Calculated properties

Crystal  Space group  Method  Remark  Formation energy [eV/atom]  experimental value
Sc4AlN5  Immm  PBEsol  -  -1.86  -
trigonal titanium nickel arsenide TiNi2As2  P-3m1, No. 164  r2SCAN  -  -0.55  -
SrN6  Fddd  PET-MAD-S 1.6 (machine-learned potential)  -  -0.28  formation enthalpy = 7.2 kJ/mol, or 0.0107 eV/atom (298 K)
ScAg3As2O8  C2/m  HSE06  -  -1.40  -
monoclinic Tl3La3S3TeSe2  Cm, No. 8  r2SCAN  -  -1.66  -
YScSe2  P4/mmm  LDA  -  -1.80  -
monoclinic GaAlIn2N3Sb  Pm, No. 6  SOGGA11  -  0.05  -
W2Si3C5  P3m1  OFR2  -  0.16  -
SrLa3Al8  P3m1  r2SCAN  -  -0.45  -
orthorhombic CdGe2SiP4  Fmm2, No. 42  PBEsol  -  -0.04  -
La2Hf2O7  C2/m  SCAN  doubtful: it includes the strain energy of another functional's geometry  -3.80  -
RhZn2Al  I-4m2  PET-OMat-S (machine-learned potential)  -  -0.45  -